r2SCAN+D3(BJ) gives Zr$_{2}$HfS$_{3}$Te$_{3}$ in No. 8 (+2.4% isotropic strain within the (001) plane) a longest S bond length in the first coordination shell of 2.631 Å and a strain perpendicular to the (001) plane of -1.354 %.
DFT-PBEsol predicts that TlAsP2Se6 in P21 has a ρ of 5.266 g/cm^3, an average nearest-neighbor distance of 2.332 Å, a lattice constant a of 6.689 Å, a b-axis length of 7.914 Å, a length of lattice vector c of 9.711 Å and a lattice angle β of the conventional cell of 90.06 °.
r2SCAN+D3(BJ) predicts that Mo$_{3}$WS$_{6}$Se$_{2}$ in No. 44 (under an applied pressure of 2 GPa) has a lattice constant a of 3.186 Å, a b-axis length of 24.43 Å, a length of lattice vector c of 5.512 Å, a ρ of 6.362 g/cm^3, an average nearest-neighbor distance of 2.414 Å and a shortest bond length from Se to its first coordination sphere of 2.510 Å.
PET-MAD-S 1.6 (machine-learned potential) predicts that Cd$_{2}$Pt$_{2}$SeTe$_{3}$ in No. 139 has a lowest zone-center optical phonon frequency (negative if imaginary) of -62.34 cm^-1.
r2SCAN+SOC predicts that Y4Pb3Si5 in C2 has a density of states N(E) averaged over approximately E$_{F}$ ± 0.4 eV of 0.412 states/eV per atom.
DFT-HSE06 gives Y2FeNiGe4 in Amm2 (remark: without LO-TO splitting) a highest Γ-point phonon frequency of 330 cm^-1.
CHGNet 0.3.0 (machine-learned potential) predicts that Ge$_{7}$C in No. 215 (+1.6% isotropic strain within the (111) plane) has a V/N of 20.3 Å3/atom.
rigid-ion Morse (force field) gives Ca2TiO4 in P4122 a B$_{0}$ of 112 GPa.
DFT-r2SCAN gives MnNi10 in C2/m (+3.6% uniaxial strain along [010], other dimensions held) a density of states N(E) averaged over approximately E$_{F}$ ± 0.4 eV of 1.000 states/eV per atom, a spin polarization near the Fermi level of -68.27 % and a largest on-site spin moment of 3.584 μ_B.
PET-OMAD-S+D3(BJ) (machine-learned potential) predicts that 36H-silicon carbide (-0.5% isotropic strain within the (0001) plane) has a strain energy E$_{s}$ of 0.945 meV atom⁻¹ and an avg. in-plane stress (+ = tension) of -3.005 GPa.
BEEF-vdW predicts that Cu$_{2}$BeSiTeSe$_{3}$ in No. 1 (remark: doubtful: it includes the strain energy of another functional's geometry) has an E$_{form}$ of -0.31 eV atom⁻¹.
DFT (LDA) gives RhYP in No. 109 a density of states N(E) averaged over approximately E$_{F}$ ± 0.2 eV of 0.492 states/eV per atom.